DFT results

With r2SCAN on r2SCAN+rVV10 geometries, we obtain for a surface Ru atom (bonded to O and 9 Ru, and to 2 C of the adsorbate; 0.9 Å below the adsorbate-free surface's top heavy atom; one of 2 alike) beside the adsorbed product of the step Ru(EtCp)2 → Ru(EtCp)* + EtCp* on Ru(0001), with a quarter layer of O in hcp hollows (2×2) (coverage 0.99 per nm²) (remark: the product may have lower forms) a Bader effective charge of ruthenium in the ground state of 0.29 e and a final-state partial charge on Ru from Bader analysis, including the charge of the core hole of -0.03 e.